[HSE06 on r2SCAN geometries] amorphous InGaZnO4 of low density (5.24 g/cm³), O atom (bonded to 1 In and 2 Zn at 1.90 to 2.05 Å), defect-free, quenched sample 2 (remark: such values missed their lab check; a learned potential made the glass; the sign means little, as η is near 1): quadrupole coupling C_Q of ¹⁷O = -5.06 MHz